DFT results

crystal & case & theory & remark & result \\
\hline
a-Ga-Zn-O (cation ratio Ga:Zn = 1:5) & O atom (neighbours Ga at 1.83 Å (which has 4 O), Zn at 1.95 Å (4 O), Zn at 2.04 Å (4 O), Zn at 2.10 Å (5 O)), undefected host, quenched structure no. 2 & HSE06 ΔSCF on r2SCAN geometries & not checked against measurements; a learned potential made the glass & core-electron binding energy shift ΔCEBE of O 1s from the O mean in the defect-free film 0.12 eV \\
the aqueous cleavage of the Si-F bond of SiH(SiH3)2-F (a cluster model of silicon after a halogen's etch) by acid hydrolysis with H3O⁺ & 3 further explicit waters, etchant at 1 mol/L, associative path & DLPNO-CCSD(T)/CBS//B3LYP-D4 plus ωB97M-V/SMD solvation & this method missed its lab check; the change with temperature is unreliable; probably too high, as the hydronium must stay beside the bond & common logarithm of the transition-state theory (TST) rate per bond per second in 1 molar etchant at 80 °C -3.5; common logarithm of the transition-state theory (TST) rate per bond per second in 1 molar etchant at 160 °C -2.4 \\
CHOH* dissociation to HCO* + H* at the (111) surface of copper & - & r2SCAN+rVV10//rev-vdW-DF2 & the same calculation in rev-vdW-DF2 missed its lab check & intrinsic activation energy of the surface step, from the adsorbed reactant 0.70 eV \\
hydrogen interstitial (H_i) in amorphous In-Ga oxide with In:Ga = 3:1 & q = -1, H–In = 1.77 and 2.05 Å, nearest O at 2.62 Å from H & DFT (r2SCAN) & a learned potential made the glass; this method's wavenumbers just missed their lab check & largest harmonic wavenumber of the hydrogen vibrations 1634 cm-1; Bader charge of the hydrogen atom -0.40 e \\